DFT results

NaLi<sub>2</sub>BiO<sub>4</sub> in Fmmm was studied in r2SCAN, where its average distance from Na to its 6 nearest neighbors equals 2.266 Å.